First-principles data

1. amorphous InGaZnO4 with a low mass density of 5.24 g cm⁻³, O atom (neighbours Ga at 1.82 Å (which has 4 O), Zn at 1.94 Å (4 O), Zn at 1.96 Å (4 O)), melt-quench model no. 7, without defects, 1 eV smearing, energy calibration from the experimental ZnO peak position: LAK with a full core hole on r2SCAN geometries (remark: not checked against measurements; a learned potential made the glass) maximum cross-section σ_max of the 1st of 3 O K-edge absorption peaks 0.89 Mb, O K-edge XAS peak cross-section (peak 2 of 3) 0.92 Mb, O K-edge XANES peak cross-section (peak 3 of 3) 0.37 Mb
2. amorphous In-Zn oxide (In:Zn = 5:1), O atom (neighbours Zn at 1.94 Å (which has 4 O), In at 2.05 Å (5 O), In at 2.20 Å (6 O), In at 2.27 Å (6 O)), defect-free, quenched sample 7, 1 eV broadening, energy scale calibrated to ZnO's measured peak: LAK with a full core hole on r2SCAN geometries (remark: not checked against measurements; a learned potential made the glass) maximum cross-section σ_max of the 1st of 3 O K-edge absorption peaks 0.80 Mb, O K-edge XAS peak cross-section (peak 2 of 3) 0.73 Mb, O K-edge XANES peak cross-section (peak 3 of 3) 0.43 Mb
3. amorphous In-Zn oxide (In:Zn = 1:1), O atom (of a hydroxyl; neighbours In at 2.07 Å (which has 5 O), In at 2.30 Å (6 O), In at 2.47 Å (6 O); H at 1.010 Å; 1.01 Å from the defect) at interstitial H (charge +1; as a hydroxyl; nearest metals In at 2.6 Å, Zn at 2.6 Å, In at 2.6 Å, In at 2.7 Å and In at 3.2 Å), 1 eV broadening, energy scale calibrated to ZnO's measured peak: LAK with a full core hole on r2SCAN geometries (remark: not checked against measurements; a learned potential made the glass) maximum cross-section σ_max of the 1st of 3 O K-edge absorption peaks 0.82 Mb, O K-edge XAS peak cross-section (peak 2 of 3) 1.10 Mb, O K-edge XANES peak cross-section (peak 3 of 3) 0.83 Mb
4. amorphous In-Ga-Zn-O (In:Ga:Zn = 1:1:2), O atom (neighbours Zn at 1.98 Å (which has 4 O), Zn at 2.07 Å (4 O), In at 2.14 Å (6 O), In at 2.24 Å (5 O)), melt-quench model no. 6, without defects, 1 eV smearing, energy calibration from the experimental ZnO peak position: r2SCAN with a full core hole (remark: not checked against measurements; a learned potential made the glass) maximum cross-section σ_max of the 1st of 4 O K-edge absorption peaks 0.86 Mb, O K-edge XAS peak cross-section (peak 2 of 4) 0.99 Mb, O K-edge XANES peak cross-section (peak 3 of 4) 0.31 Mb, O K-edge absorption cross section at the 4th of 4 peaks 0.41 Mb
5. a-In-Zn-O (cation ratio In:Zn = 2:1), O atom (neighbours In at 2.11 Å (which has 5 O), In at 2.17 Å (6 O), In at 2.26 Å (5 O), Zn at 2.27 Å (5 O)), melt-quench model no. 5, without defects, 1 eV smearing, energy calibration from the experimental ZnO peak position: r2SCAN with half a core hole (remark: not checked against measurements; a learned potential made the glass) maximum cross-section σ_max of the 1st of 2 O K-edge absorption peaks 0.98 Mb, O K-edge XAS peak cross-section (peak 2 of 2) 1.08 Mb
6. amorphous In-Ga-Zn-O (In:Ga:Zn = 2:2:1), O atom (neighbours Zn at 1.99 Å (which has 4 O), In at 2.12 Å (5 O), In at 2.21 Å (5 O), In at 2.25 Å (6 O)), melt-quench model no. 5, without defects, 1 eV smearing, energy calibration from the experimental ZnO peak position: LAK with a full core hole on r2SCAN geometries (remark: not checked against measurements; a learned potential made the glass) maximum cross-section σ_max of the 1st of 3 O K-edge absorption peaks 0.98 Mb, O K-edge XAS peak cross-section (peak 2 of 3) 1.18 Mb, O K-edge XANES peak cross-section (peak 3 of 3) 0.49 Mb
7. amorphous In-Ga-Zn oxide (In:Ga:Zn = 10:1:1), O atom (neighbours In at 2.07 Å (which has 4 O), In at 2.14 Å (5 O), In at 2.17 Å (5 O); 2.42 Å from the defect) at an O vacancy (charge 0; the missing O was bonded to 4 In; nearest metals In at 1.8 Å, In at 2.0 Å, In at 2.4 Å, In at 2.7 Å and In at 3.9 Å), 1 eV broadening, energy scale calibrated to ZnO's measured peak: r2SCAN with half a core hole (remark: not checked against measurements; a learned potential made the glass) maximum cross-section σ_max of the 1st of 3 O K-edge absorption peaks 0.98 Mb, O K-edge XAS peak cross-section (peak 2 of 3) 0.70 Mb, O K-edge XANES peak cross-section (peak 3 of 3) 0.80 Mb
8. a-Ga-Zn-O (cation ratio Ga:Zn = 5:1), O atom (neighbours Ga at 1.82 Å (which has 4 O), Ga at 1.83 Å (4 O), Zn at 2.02 Å (5 O)), melt-quench model no. 3, without defects, 1 eV smearing, energy calibration from the experimental ZnO peak position: r2SCAN with a full core hole (remark: not checked against measurements; a learned potential made the glass) maximum cross section σ_max of the sole O K-edge absorption peak 1.35 Mb
9. amorphous Ga-Zn oxide (Ga:Zn = 2:1), O atom (of a hydroxyl; neighbours Ga at 1.89 Å (which has 4 O), Ga at 1.89 Å (4 O); H at 1.048 Å; 1.05 Å from the defect) at interstitial H (charge +1; as a hydroxyl; nearest metals Ga at 2.2 Å, Ga at 2.3 Å, Ga at 2.6 Å, Ga at 2.8 Å and Ga at 3.4 Å), 1 eV broadening, energy scale calibrated to ZnO's measured peak: LAK with a full core hole on r2SCAN geometries (remark: not checked against measurements; a learned potential made the glass) maximum cross-section σ_max of the 1st of 2 O K-edge absorption peaks 1.12 Mb, O K-edge XAS peak cross-section (peak 2 of 2) 1.17 Mb
10. a-In-Ga-O (cation ratio In:Ga = 1:2), O atom (neighbours Ga at 1.86 Å (which has 4 O), In at 2.09 Å (5 O), Ga at 2.12 Å (5 O), In at 2.26 Å (6 O)), melt-quench model no. 4, without defects, 1 eV smearing, energy calibration from the experimental ZnO peak position: LAK with a full core hole on r2SCAN geometries (remark: not checked against measurements; a learned potential made the glass) maximum cross-section σ_max of the 1st of 4 O K-edge absorption peaks 1.00 Mb, O K-edge XAS peak cross-section (peak 2 of 4) 0.80 Mb, O K-edge XANES peak cross-section (peak 3 of 4) 0.89 Mb, O K-edge absorption cross section at the 4th of 4 peaks 0.36 Mb